Computed values

Compound & System & Theory & Remark & Isotropic ⁷⁹Br hyperfine coupling a [MHz] & Axial ⁷⁹Br hyperfine coupling b (A∥ = a + 2b) [MHz] \\
\hline
monoclinic Ga$_{2}$O$_{3}$ & Br$_\text{O}$ defect, charge +2, spin 1/2, on the O site with 3 Ga at a mean 1.91 Å, about C1 symmetry, nucleus: Br with 3 Ga at 2.48 to 2.64 Å and 2 O at 2.51 to 2.81 Å, part of the defect, 2.51 Å from the atom with the most spin & DD-PBE0 on HSE06 geometries & this charge is never the stable one; the isotropic part lacks core polarization & 349 & 240 \\